O_i near the a-ZrO2/a-Al2O3 interface, within amorphous ZrO2, 5.3 Å off interface 1, attached to 3 Zr in charge state q = +2, to 3 Zr in charge state q = -2; HSE06 hybrid DFT (remark: one site in one model; a metastable level; not converged with the cell's size; its depth differs with its charge; this method missed its lab check; includes rebonding); vertical charge transition level above the VBM of amorphous ZrO2 (charge -1 → -2): 3.02 eV; Franck-Condon shift in the final state of the -1 → -2 charge transition: 1.55 eV; offset ΔQ of the potential energy minima in the configuration coordinate diagram, -1/-2: 18.9 amu^½ Å
an O vacancy near the interface of amorphous ZrO2 on amorphous SiO2, 2.0 Å into the amorphous ZrO2 from interface 2, at a site bonded to 3 Zr; HSE06 hybrid DFT (remark: one site in one model; a metastable level; the glass itself may hold the carrier; not converged with the cell's size; this method missed its lab check; includes rebonding); vertical charge transition level above the VBM of amorphous ZrO2 (charge 0 → +1): 3.28 eV; Franck-Condon shift in the final state of the 0 → +1 charge transition: 1.26 eV; offset ΔQ of the potential energy minima in the configuration coordinate diagram, +1/0: 6.0 amu^½ Å